According to r2SCAN meta-GGA, a (1 0 1) slab of Pt5ZnP [P4/mmm, No. 123] (top layer a half-occupied layer of Pt, then Pt and Pt) has a scalar surface stress ½ Tr f (positive if tensile) of 0.9 N/m. At the HSE06 hybrid DFT level, an arsenic vacancy (V_{As}) in Ca2MgAs2 [Cmc2_1, No. 36] (position 4a, x/a = 0, y/b = 0.18, z/c = 0.75) shows a (+2/+1) charge transition level above the VBM of 0.31 eV, a (+2/+1) charge transition level below the CBM of 1.58 eV, a (+1/0) charge transition level above the VBM of 1.78 eV and a (+1/0) charge transition level below the CBM of 0.12 eV. At the r2SCAN+rVV10 level, the (010) surface of K3OCl [Pnma] (ending in K over O, from the bulk band edges) shows an EA of 1.03 eV. At the r2SCAN meta-GGA level, a (1 1 1) slab of Sr3Rh8B6 [Fmmm, No. 69] (top layer a half-occupied layer of Sr, then Rh) shows a perpendicular relaxation of the outermost strontium atoms away from the slab's central plane of 0.02 Å.